Task: estimate the PBEsol result for Si: silicon with 2 B and 1 N added, and 2 Si removed, in charge state −1, structure 8953de.
Answer: energy from the start -0.39 eV